trigonal NaMg2RhH8 (sodium magnesium rhodium hydride) (space group P-3m1) | r2SCAN meta-GGA | electron effective mass m*: 0.55 m_e
monoclinic BaYAlSe4 (barium yttrium aluminum selenide) (space group P21/m) | r2SCAN+rVV10 | electron effective mass m*: 0.60 m_e
monoclinic Li3Pb2USe6 (lithium lead uranium selenide) (space group C2/m) | r2SCAN+rVV10 | electron effective mass m*: 13.00 m_e
rhombohedral Sr3GaN3 (strontium gallium nitride) (space group R3m) | r2SCAN meta-GGA | electron effective mass m*: 0.28 m_e
monoclinic FrAsCl6 (space group C2/c) | r2SCAN+rVV10 | electron effective mass m*: 1.90 m_e
rhombohedral BaMnMo2O8 (barium manganese molybdenum oxide) (space group R-3) | r2SCAN+U | electron effective mass m*: 11.00 m_e
alpha-FeMoO4 (space group C2/m) | r2SCAN+U | electron effective mass m*: 6.40 m_e
triclinic PdSCl2 (space group P-1) | r2SCAN+rVV10 | electron effective mass m*: 1.40 m_e
CsLiSO3·2H2O (space group Cm) | r2SCAN meta-GGA | electron effective mass m*: 1.20 m_e
orthorhombic TlAuUSe3 (thallium gold uranium selenide) (space group Cmcm) | r2SCAN+rVV10 | electron effective mass m*: 1.90 m_e
hexagonal AcCd3P3 (actinium cadmium phosphide) (space group P63/mmc) | r2SCAN+rVV10 | electron effective mass m*: 0.55 m_e
orthorhombic Cs2OsO4 (cesium osmium oxide) (space group Cmcm) | r2SCAN+rVV10 | electron effective mass m*: 11.00 m_e